Simulation summary

According to r2SCAN+rVV10, CuCoCr2Te6 (space group P3m1, No. 156) has a volume per atom of 24.5 Å³/atom.
At the r2SCAN level, Ag2Ir2O5 (space group Pmm2, No. 25) shows a density of 10.39 g/cm3, an energy relative to competing phases of 27 meV per atom, an E_coh per atom of 4.45 eV per atom and a density of states at the Fermi level of 0.41 per eV per atom.
According to r2SCAN, AuGaSiF6 (space group P3, No. 143) has a total magnetic moment per atom of 0.00 μB/atom.
According to r2SCAN+rVV10, molybdenum diphosphide (space group Pnnm, No. 58) has a density of 5.24 g/cm3 and an E_coh per atom of 4.61 eV per atom.
According to r2SCAN, V2NiCu (space group P2/m) has a total magnetic moment per atom of 0.01 μB/atom.
At the r2SCAN+rVV10 level, B13O6S9 (space group P321, No. 150) shows a density of 2.44 g/cm3, an energy relative to competing phases of 39 meV per atom and an E_coh per atom of 5.72 eV per atom.
At the r2SCAN+rVV10 level, the (11-20) surface of Th2AsON (space group P3m1) shows an E_surf of 1.44 J/m^2.
At the r2SCAN level, Zn2MoO5 (space group C2/c, No. 15) shows a volume per atom of 14.7 Å³/atom.